Calculated properties

compound & space group & case & method & remark & result \\
\hline
V_OH defect (one H inside an O vacancy) in a-In-Ga-Zn-O with In:Ga:Zn = 5:1:6 & - & - & HSE06 & a learned potential made the glass; not checked against measurements & standard deviation over sites of the reaction energy per H for filling the vacancy from H₂ gas, charge state 0 empty and +1 filled, Fermi level at the CBM 0.34 eV; standard deviation over sites of the reaction energy per H for filling the vacancy from H₂ gas, charge state +2 empty and +1 filled, Fermi level at the CBM 0.47 eV \\
Al(N(CH3)2)2(acac) adsorbed on Al/Rh-terminated RhAl(110) & - & acac: acetylacetonate & rev-vdW-DF2 & - & adsorption zero-point energy difference, adsorbed minus free state 0.02 eV; net atoms-in-molecules (AIM) charge of the adsorbate -1.12 e; work-function difference between the surface with and without the adsorbate, one adsorbate per 1.77 nm² -0.79 eV; largest harmonic frequency of the adsorbed species 3031 cm^-1 \\
amorphous Al2O3 with 7.2 OH per nm² & - & reaction [C4H7O2]* + Mo(CO)6 → [C4H7O2]Mo(CO)5* + CO at a full inhibitor layer of butanoic acid (bound by nPrCOOH + OH* → C4H7O2* + H2O; 4.5 per nm²), less one molecule per cell,, 1.11 nm² cell, gas at 10 Pa & transition-state theory on r2SCAN+rVV10 & not checked against measurements; an unconfirmed saddle; one patch of a glass that a learned potential made; the reference layer relaxed to a lower form; the slab has a lower form; with estimated vibrations & log10 of net reaction events per site per second at 150 °C, disregarding competing reactions -10.8; log10 of net reaction events per site per second at 250 °C, disregarding competing reactions -8.9; log10 of net reaction events per site per second at 350 °C, disregarding competing reactions -7.6 \\
amorphous phase of InGaZnO₄ (3 K/ps quench) & - & O atom (bonded to 1 In, 1 Ga and 1 Zn; 2.55 Å from the defect) at an O vacancy (charge +2; the missing O was bonded to 2 In, 1 Ga and 1 Zn; nearest metals Zn at 2.0 Å, In at 2.4 Å, Ga at 2.6 Å, In at 2.8 Å and Zn at 3.2 Å) & r2SCAN & such values missed their lab check; a learned potential made the glass & oxygen-17 quadrupolar coupling C_Q 6.04 MHz; EFG asymmetry parameter η 0.19 \\
AlN (wurtzite), Mg content 16.7% and Ta content 8.33% of cation sites & - & (0001) monodomain film, in-plane biaxial strain -3%, a single quasi-random Al₃₆Mg₈Ta₄N₄₈ configuration & r2SCAN+rVV10 & not checked against measurements & C11 385 GPa; C12 171 GPa; C13 118 GPa; C33 369 GPa; C44 88 GPa \\
the gas-phase ion-pair formation e⁻ + RhBr2 → RhBr⁺ + Br⁻ + e⁻ & - & - & B2GP-PLYP-D3(BJ)//ωB97X-D3(BJ) & not checked against measurements & minimum energy thermochemically required for the reaction at 0 K 7.93 eV \\
orthorhombic HfAl & Cmcm & Al vacancy & LAK + defect scattering theory & not checked against measurements & direction-averaged residual resistivity per atomic percent in the dilute limit 27.4 μΩ cm per at.% \\
Cr on Zr's site in free-standing monolayer 1T-ZrS2 & - & - & dielectric-dependent range-separated hybrid r2SCAN & - & favored charge state with the Fermi energy at the gap centre -1 e; upper end of the range of stable charges 1 e; lower limit of the stable charge-state range -1 e \\